Computed values

GGA-PBEsol predicts that SnGe3Se2Te2 (space group C2/m) has a lattice parameter a of 13.70 Å, a cell parameter along the b axis of 4.126 Å, a unit cell dimension c of 7.130 Å, a density of 6.271 g/cm3, an average nearest-neighbor distance of 2.849 Å and a β angle of the conventional unit cell of 100.0 degrees.